Computed values

[HSE06 ΔSCF on r2SCAN geometries] zinc-blende InP, Mg incorporated on the In sublattice neighboring a H interstitial, charge 0, atom: P with 1 Mg at 2.45 Å and 3 In at 2.54 to 2.55 Å, 2.4 Å from the defect (remark: such values missed their lab check, which had only other elements; one k-point can split like atoms by about 0.3 eV): P 2p binding energy shift with respect to the pristine bulk = -0.31 eV